DFT results

| formula | space group | method | average volume per atom [Å³/atom] |
|---|---|---|---|
| LiNi2CuB2 | P6222 | r²SCAN | 9.7 |
| tetragonal As<sub>2</sub>Be<sub>2</sub>Co<sub>4</sub>K | #123 | r²SCAN | 14.7 |